When the neutral carbon interstitial (C_i) in Mg6ZnGa intermetallic (C2/m) (relative to the pure elements, supercell of 32 atoms) is calculated with HSE06 hybrid DFT (remark: doubtful: it includes the strain energy of another functional's geometry), the E_form is 0.8 eV.
We ran DFT (PBEsol) on a neutral carbon monovacancy (V_C) (site 1 of 2) in NbC (niobium carbide) (P63/mmc) (48-atom cell, Nb-rich growth conditions) and found that its E_form is -0.7 eV.
When neutral antisite chromium on the iron sublattice (Cr_Fe) in CrFe4Rh intermetallic (F-43m) (relative to the pure elements, supercell of 24 atoms) is calculated with DFT (PBEsol) (remark: doubtful), the E_form is 0.2 eV.
We ran DFT (PBEsol) on a neutral Al-on-As antisite in InAlAsSb (P3m1) (36-atom cell, from the pure elements) (remark: doubtful) and found that its E_form is 2.4 eV.
We ran DFT (PBEsol) on the neutral hydrogen interstitial (H_i) in Hf2ZrCo4Si4 (hafnium zirconium cobalt silicide) (Immm) (relative to the pure elements, supercell of 33 atoms) and found that its E_form is -0.1 eV.
We ran r2SCAN meta-GGA on neutral antisite gallium on the cobalt sublattice (Ga_Co) in Co3Ga3Ge (cobalt gallium germanide) (R-3m) (relative to the pure elements, supercell of 28 atoms) and found that its E_form is 2.2 eV.
We ran DFT (PBEsol) on a neutral molybdenum monovacancy (V_Mo) in TaMoFe4 intermetallic (F-43m) (relative to the pure elements, supercell of 24 atoms) and found that its E_form is 2.9 eV.
When a neutral gold monovacancy (V_Au) (site 4 of 5) in Au12Cu3Zn intermetallic (P4/mmm) (relative to the pure elements, supercell of 32 atoms) is calculated with DFT (PBEsol), the E_form is 0.8 eV.
We ran rVV10 on a neutral Se-on-S antisite (next to 3 Ti) in TiSnSSe3 (P3m1) (36-atom cell, from the pure elements) and found that its E_form is 0.5 eV.
When a neutral zirconium monovacancy (V_Zr) (site 4 of 4) in HfZr5N3 (hafnium zirconium nitride) (Cmmm) (relative to the pure elements, supercell of 36 atoms) is calculated with DFT (PBEsol), the E_form is 4.2 eV.
When a neutral silver monovacancy (V_Ag) in SrAg2BiF8 (strontium silver bismuth fluoride) (P-1) (relative to the pure elements, supercell of 36 atoms) is calculated with DFT (PBEsol), the E_form is 1.2 eV.
We ran vdW-DF on a neutral C vacancy (site 1 of 2) in Y8C4Bi (C2/m) (26-atom cell, from the pure elements) (remark: doubtful: it includes the strain energy of another functional's geometry) and found that its E_form is 1.5 eV.
When a neutral iodine monovacancy (V_I) in AgCu2I4 (silver copper iodide) (P-42m) (relative to the pure elements, supercell of 28 atoms) is calculated with MACE-MPA-0 (machine-learned potential), the E_form is 0.9 eV.
When neutral antisite lead on the selenium sublattice (Pb_Se) (next to 2 Pb and 4 Sn) in PbSn4Se5 (lead tin selenide) (C2/m) (relative to the pure elements, supercell of 30 atoms) is calculated with DFT-LDA (remark: doubtful: it includes the strain energy of another functional's geometry), the E_form is 2.0 eV.
We ran DFT (PBEsol) on neutral antisite nickel on the lead sublattice (Ni_Pb) (7-fold site) in La4Ni3Pb4 intermetallic (R3) (relative to the pure elements, supercell of 33 atoms) and found that its E_form is -0.6 eV.
We ran r²SCAN+rVV10 on a neutral native sulfur interstitial (S_i) in HfSnPt2S8 (hafnium tin platinum sulfide) (P1) (relative to the pure elements, supercell of 24 atoms) (remark: doubtful: it includes the strain energy of another functional's geometry) and found that its E_form is 1.2 eV.